Computed values

Formula  Space group  Case  Theory  Remark  E_vac − EF [eV]  observed
Pd₈Ta  No. 139  (1 0 0)-oriented surface, film thickness 12.4 Å  PBEsol  -  4.8  -
InAl5  P4/mmm  (110) surface, 6.3 Å film  HSE03  doubtful  4.4  -
CaCuIn  No. 189  (101̄0)-oriented surface, film thickness 19.1 Å  LDA  -  3.0  -
Hf₅MgN₆  No. 12  (0 1 0)-oriented surface, film thickness 9.5 Å  r2SCAN  -  3.4  -
Pt  No. 225  (3 1 1)-oriented surface, film thickness 5.9 Å  HSE12s  -  6.1  Pt (Fm-3m): work function = 5.4 eV
F₄MgPd  No. 65  (0 1 0)-oriented surface, film thickness 13.3 Å  MS0  -  6.0  -
AgCu₃  -  (110) thin film, roughly 8 Å in thickness, corresponding to a {100} face of the cubic parent  PBEsol  doubtful  4.5  -
Ir₂Mo  No. 141  (0 0 1)-oriented surface, film thickness 11.5 Å  SCAN+rVV10  -  5.3  -